gaseous Sn(SH)4 (name: tetrakis(sulfanyl)tin) was studied in ωB97X-D3(BJ), where its distance from central Sn to ligand S equals 2.369 Å, its smallest S–Sn–S bond angle equals 103 deg and its maximum bond angle θ(S-Sn-S) equals 113 deg. gaseous Sn(SMe)4 (name: tetrakis(methanethiolato)tin) was studied in ωB97X-D3(BJ), where its distance from central Sn to ligand S equals 2.364 Å, its smallest S–Sn–S bond angle equals 107 deg and its maximum bond angle θ(S-Sn-S) equals 111 deg.